LDA run on CoNiGeSi in Pmc2₁, +1.8% shear strain between [001] and [100] finished: mean distance to the nearest neighbour = 2.260 Å, shortest distance from Ni to its first shell of neighbours = 2.293 Å, longest distance from Ni to its first shell of neighbours = 2.742 Å
LDA run on CuHFCl in R3m, -1% biaxial strain in the (0001) plane finished: mean electron mass = 0.35 electron masses
PBEsol run on GaAl₂Sb₃ in Imm2 finished: energy of formation = -0.11 eV per atom
PBE+D3 run on ZnPb₃O₄ in P4mm, +1% uniaxial strain along [100] finished: theoretical smallest direct gap = 1.812 eV
LDA run on ordered Cd₀.₅Zn₀.₅S₀.₅Se₀.₅ in P3m1, at 6 GPa (remark: without LO-TO splitting) finished: top optical phonon = 318 cm⁻¹
PBE run on barium ferroniobate (Ba₂FeNbO₆) in Amm2, +1.6% biaxial strain in the (001) plane, other dimensions held finished: theoretical band gap = 0.00 eV
r²SCAN run on ZrSi₂O₆ in C222, at 4.5 GPa finished: longest distance from O to its first shell of neighbours = 1.605 Å, change in volume = -4.275 %
r²SCAN run on Mn2Sb in P4/nmm, spins alternating (100) planes finished: theoretical band gap = 0.00 eV
r²SCAN run on SrZn2Si2 in P-3m1 finished: density of states within about 0.2 eV of the Fermi level = 0.549 states/eV per atom
HSE06@PBE run on Ga2SeS, sheet, +1% biaxial strain in its plane finished: ionization potential = 6.43 eV
PBEsol run on ordered MoS₀.₂₅SeTe₀.₇₅ in P3m1 (remark: doubtful: it includes the strain energy of another functional's geometry) finished: energy of formation = -0.56 eV per atom
PBEsol run on Sr₂Mn₂O₅ in Pbam, +1.5% biaxial strain in the (010) plane (remark: not the ground state) finished: net moment = 0.89 μB per atom